Calculated properties

We ran SevenNet-0 (machine-learned potential) on lanthanum zirconium iron silicide (LaZrFe₄Si₄) [C2/m, no. 12] and found that its lowest optical phonon at the zone centre (negative if imaginary) is 100.5 cm⁻¹. We ran PET-OMat-S (machine-learned potential) on Mg₅S₃Se₂ [R3m, no. 160] and found that its energy of formation is -1.35 eV per atom.